With HSE06, we obtain for ordered Li2BeSn0.5Ge0.5 (P-4m2) a Li2BeSn–Li2BeGe mixing energy (F-43m endmembers as reference) of 13.06 meV atom⁻¹.